Relaxed structures from a DFT study of the reaction O-Si(SiCl3)Cl(OH)* + H2O → O-Si(SiCl3)(OH)2* + HCl (co-reactant's ligand exchange; following O-H* + Si2Cl6 → O-Si(SiCl3)Cl2* + HCl and then O-Si(SiCl3)Cl2* + H2O → O-Si(SiCl3)Cl(OH)* + HCl; the grafted Si is bonded to one O of the surface; SiCl3 = trichlorosilyl) on α-cristobalite SiO2(101) with 4.9 single silanols per nm²

They can include metastable forms, forms that only their symmetry keeps from distorting, and reference structures, such as a clean host or a free molecule. Many lattices were held, and may come from another functional. Learned potentials proposed many of the starting structures, and made any amorphous part.

A slab (3 Cl, 17 H, 66 O and 34 Si atoms), relaxed in r2SCAN+rVV10 with the first 40 atoms held:
120
Lattice="12.8567 0 0 -2.0524 12.6918 0 0 0 25" pbc="T T F"
H 7.08 2.814 6
H 3.353 5.987 6
H -0.375 9.16 6
H 8.755 12.333 6
H 1.73 0.184 6.474
H 10.859 3.357 6.474
H 7.132 6.53 6.474
H 3.405 9.703 6.474
O 5.86 1.102 7.332
O 2.133 4.275 7.332
O 11.262 7.448 7.332
O 7.535 10.621 7.332
Si 6.589 2.542 7.355
Si 2.862 5.715 7.355
Si -0.866 8.888 7.355
Si 8.264 12.061 7.355
Si 2.254 0.294 7.843
O 9.266 0.518 7.774
Si 11.383 3.467 7.843
O 5.539 3.691 7.774
Si 7.656 6.64 7.843
O 1.812 6.864 7.774
Si 3.929 9.813 7.843
O 10.942 10.037 7.774
O 0 2.816 7.898
O 9.129 5.989 7.898
O 5.402 9.162 7.898
O 1.675 12.335 7.898
Si 5.232 0.017 8.345
O 2.383 1.84 8.29
Si 1.505 3.19 8.345
O 11.512 5.013 8.29
Si 10.634 6.363 8.345
O 7.785 8.186 8.29
Si 6.907 9.536 8.345
O 4.058 11.358 8.29
O 7.806 2.577 8.414
O 4.078 5.75 8.414
O 0.351 8.923 8.414
O 9.48 12.096 8.414
Si 9.11 1.722 8.845
Si 1.645 8.066 8.847
Si 10.78 11.238 8.85
O 10.409 2.68 8.864
Si 5.379 4.891 8.856
O 6.678 5.853 8.866
O 2.958 9.012 8.872
O -0.772 12.192 8.867
O 5.273 0.632 9.839
O 1.558 3.845 9.817
O 10.65 7.026 9.819
O 6.903 10.132 9.847
O 8.956 1.13 10.338
O 1.377 7.495 10.332
O 10.573 10.661 10.343
O 5.208 4.301 10.351
O 0.17 2.12 11.205
O 9.211 5.369 11.232
Si 4.652 0.367 11.304
Si 0.917 3.555 11.263
Si 10.02 6.769 11.279
Si 6.321 9.943 11.338
O 1.861 11.62 11.296
O 5.549 8.528 11.464
O 3.606 1.549 11.647
O -0.134 4.727 11.617
O 9.018 7.967 11.69
O 5.317 11.162 11.677
Si 9.494 1.385 11.844
Si 1.947 7.624 11.837
Si -1.708 10.847 11.846
Si 5.712 4.483 11.883
O 3.42 6.968 11.878
O -0.244 10.191 11.977
O 10.951 0.738 12.088
O 7.194 3.881 12.101
O 9.626 2.956 12.178
O -1.568 12.407 12.239
Si 12.503 1.09 12.348
O 5.811 6.046 12.282
O 2.111 9.166 12.305
O 5.825 0.432 12.421
O 2.085 3.58 12.381
Si 8.734 4.291 12.351
O 11.209 6.754 12.376
Si 4.895 7.369 12.39
O 7.54 10.032 12.398
Si 1.278 10.557 12.379
O 8.437 0.662 12.821
Si 3.391 2.704 12.766
O 4.681 3.677 12.834
Si -0.352 5.863 12.75
O 0.948 6.826 12.832
Si 8.83 9.139 12.79
Si 5.138 12.337 12.778
O 10.136 10.086 12.851
O -0.139 1.776 13.811
O 8.946 4.928 13.832
O 4.72 7.849 13.932
O 1.402 11.208 13.855
H 0.76 1.721 14.167
O 3.016 2.036 14.202
H 9.851 4.896 14.174
O -0.726 5.166 14.174
O 8.468 8.55 14.265
O 5.032 11.707 14.255
H -0.335 4.305 14.363
H 3.505 1.253 14.481
H 8.83 7.697 14.527
H 5.462 8.194 14.46
H 1.988 10.744 14.484
H 3.512 9.018 14.812
O 3.388 9.854 15.304
H 6.892 9.766 15.358
Si 4.774 10.701 15.486
O 5.976 9.595 15.612
Cl 4.896 0.588 16.918
Si 4.486 12.111 17.307
Cl 8.165 0.638 17.49
Cl 4.186 11.139 19.069

A slab (3 Cl, 17 H, 66 O and 34 Si atoms), relaxed in r2SCAN+rVV10 with the first 40 atoms held:
120
Lattice="12.8567 0 0 -2.0524 12.6918 0 0 0 25" pbc="T T F"
H 7.08 2.814 6
H 3.353 5.987 6
H -0.375 9.16 6
H 8.755 12.333 6
H 1.73 0.184 6.474
H 10.859 3.357 6.474
H 7.132 6.53 6.474
H 3.405 9.703 6.474
O 5.86 1.102 7.332
O 2.133 4.275 7.332
O 11.262 7.448 7.332
O 7.535 10.621 7.332
Si 6.589 2.542 7.355
Si 2.862 5.715 7.355
Si -0.866 8.888 7.355
Si 8.264 12.061 7.355
Si 2.254 0.294 7.843
O 9.266 0.518 7.774
Si 11.383 3.467 7.843
O 5.539 3.691 7.774
Si 7.656 6.64 7.843
O 1.812 6.864 7.774
Si 3.929 9.813 7.843
O 10.942 10.037 7.774
O 0 2.816 7.898
O 9.129 5.989 7.898
O 5.402 9.162 7.898
O 1.675 12.335 7.898
Si 5.232 0.017 8.345
O 2.383 1.84 8.29
Si 1.505 3.19 8.345
O 11.512 5.013 8.29
Si 10.634 6.363 8.345
O 7.785 8.186 8.29
Si 6.907 9.536 8.345
O 4.058 11.358 8.29
O 7.806 2.577 8.414
O 4.078 5.75 8.414
O 0.351 8.923 8.414
O 9.48 12.096 8.414
Si 9.109 1.722 8.847
Si 1.646 8.064 8.849
O 10.411 2.677 8.865
Si 5.379 4.892 8.853
O 6.68 5.85 8.865
O 2.952 9.018 8.871
Si 10.779 11.239 8.851
O -0.77 12.19 8.868
O 5.255 0.618 9.844
O 1.556 3.83 9.825
O 10.661 7.029 9.814
O 6.91 10.15 9.84
O 8.939 1.151 10.346
O 5.204 4.303 10.348
O 1.403 7.48 10.335
O 10.563 10.681 10.35
O 0.17 2.098 11.216
O 9.226 5.347 11.202
Si 4.641 0.395 11.315
Si 0.908 3.539 11.267
Si 10.012 6.762 11.263
Si 6.292 9.936 11.317
O 5.469 8.544 11.353
O 1.803 11.669 11.369
O 3.616 1.602 11.641
O -0.145 4.71 11.618
O 8.994 7.95 11.648
O 5.309 11.176 11.659
Si 9.469 1.388 11.858
Si 5.72 4.528 11.87
Si 1.939 7.616 11.853
Si 11.092 10.839 11.871
O 3.413 6.982 11.974
O -0.294 10.187 12.011
O 10.929 0.738 12.079
O 7.189 3.901 12.098
O 9.608 2.955 12.22
O 5.832 6.093 12.233
Si 8.73 4.306 12.346
O 2.076 9.173 12.292
O -1.603 12.393 12.305
O 5.816 0.447 12.423
Si 12.473 1.087 12.361
O 2.062 3.559 12.403
O 11.194 6.748 12.366
Si 4.919 7.417 12.389
O 7.485 9.96 12.406
Si 1.233 10.543 12.382
Si -0.373 5.853 12.746
O 8.418 0.656 12.833
Si 3.414 2.751 12.767
O 4.682 3.745 12.841
O 0.922 6.821 12.83
Si 8.787 9.08 12.795
O 10.068 10.07 12.849
Si 5.121 12.328 12.781
O -0.2 1.806 13.817
O 8.925 4.995 13.809
O 5.042 7.918 13.914
O 1.433 11.021 13.935
H 0.674 1.732 14.221
O 3.119 2.046 14.209
H 9.827 4.982 14.163
O -0.747 5.146 14.164
O 8.526 8.411 14.248
O 4.958 11.687 14.238
H 1.177 11.91 14.204
H -0.424 4.247 14.302
H 8.568 7.45 14.315
H 4.324 8.42 14.349
H 3.833 1.955 14.849
H 2.738 10.112 14.899
H 6.525 9.287 15.35
O 3.54 9.714 15.293
Si 4.793 10.746 15.543
O 6.12 9.934 15.945
Cl 4.438 0.313 16.741
Cl 7.598 1.166 17.219
Si 4.272 12.267 17.221
Cl 4.151 11.495 19.096
